DFT results

Formula  Symmetry  System  Method  Remark  Result
Ta3MoAsP3  Amm2  -  r²SCAN+SOC  -  density of states N(E) averaged over approximately E$_{F}$ ± 0.4 eV 0.319 states/eV per atom
Ti$_{2}$Ta$_{3}$Ge$_{3}$  P6$_{3}$/mcm  neutral antisite Ti on the Ta sublattice (Ti$_{Ta}$), 32 atoms per supercell  mBEEF  doubtful: the cells may differ in a second way, such as a distortion that only some of them made, so their differences needn't come from the stated change  density of states N(E) averaged over approximately E$_{F}$ ± 0.4 eV 0.658 states/eV per atom
Co$_{5}$Cu$_{2}$  P3m1  -  DFT (PBEsol)  -  density of states N(E) averaged over approximately E$_{F}$ ± 0.4 eV 0.869 states/eV per atom; spin polarization ratio near the Fermi energy -49.39 %; largest local spin magnetic moment μ$_{spin}$ 1.645 Bohr magnetons
Ti2ZnSn  I4/mmm  Ta substituting for Ti, 1 in 18  r2SCAN meta-GGA  -  density of states N(E) averaged over approximately E$_{F}$ ± 0.4 eV 0.673 states/eV per atom